Computed values

With r2SCAN, we obtain for the (11-20) surface of Os [P63/mmc] (12.4 Å film) (remark: doubtful) an electronic density of states near the Fermi level (within about 0.2 eV) of 0.974 states/eV per atom. With PBE, we obtain for the (100) B31 nickel monosilicide surface (7.7-Å-thick slab) an electronic density of states near the Fermi level (within about 0.2 eV) of 0.581 states/eV per atom. Calculations on the (101) BaIr$_2$P$_2$ surface [I4/mmm, no. 139] (11.3-Å-thick slab) with rSCAN yield an electronic density of states near the Fermi level (within about 0.2 eV) of 0.338 states/eV per atom. With LDA, we obtain for the (001) TiSi2-type titanium digermanide surface (8.7-Å-thick slab) an electronic density of states near the Fermi level (within about 0.2 eV) of 0.927 states/eV per atom.